DFT results

formula, symmetry, theory, result
Y4PdC2, Cmcm, r²SCAN, closest Y–C contact distance 2.47 Å; closest Y–Pd contact distance 2.84 Å
FeMg3Y4, "P4/mmm, no. 123", r²SCAN, closest Y–Fe contact distance 3.06 Å; closest Y–Mg contact distance 3.29 Å
Ni5O8, Imm2, r²SCAN+U, closest Ni–O contact distance 1.83 Å
Bi4Pt2Sr, "P4_2/mnm, no. 136", r²SCAN+rVV10, closest Pt–Bi contact distance 2.83 Å; closest Sr–Pt contact distance 3.47 Å
As3PdSr2, "Fmmm, no. 69", r²SCAN+rVV10, smallest arsenic–arsenic separation d_min 2.43 Å; closest Pd–As contact distance 2.43 Å; closest Sr–As contact distance 3.07 Å
SY4Zn2, "C2/m, no. 12", r²SCAN, smallest zinc–zinc separation d_min 2.68 Å; closest Y–S contact distance 2.70 Å
Cd2Br3Cl, Pm, r²SCAN+rVV10, closest Cd–Cl contact distance 2.67 Å; closest Cd–Br contact distance 2.77 Å
CeLiSn2, "Cmcm, no. 63", r²SCAN, closest Li–Sn contact distance 2.53 Å; closest Ce–Sn contact distance 3.45 Å
SrCoPuO5, C2/c, r²SCAN+U, closest Co–O contact distance 1.94 Å; closest Pu–O contact distance 2.00 Å; closest Sr–O contact distance 2.45 Å
CaNa2O4Pu, "P2/m, no. 10", r²SCAN+U, closest Pu–O contact distance 2.17 Å; closest Ca–O contact distance 2.36 Å; closest Na–O contact distance 2.43 Å
B2Mn, "Immm, no. 71", r²SCAN, smallest boron–boron separation d_min 1.78 Å; closest Mn–B contact distance 2.04 Å
Cu5Ge2Se7, C2, r²SCAN, closest Cu–Se contact distance 2.38 Å; closest Ge–Se contact distance 2.39 Å